crystal; symmetry; system; method; result
Si2Ti; Cmcm; Os replacing Ti; r2SCAN; "Bader charge on Os -1.30 e; local magnetic moment on Os 0 μB; Ω_rel 0.3 Å^3; minimum Os-Si distance 2.46 Å"
NTa2; P-31m; Os in an interstitial position; r2SCAN; "Bader charge on Os -1.86 e; local magnetic moment on Os 0 μB; Ω_rel 20.8 Å^3; minimum Os-Ta distance 2.30 Å"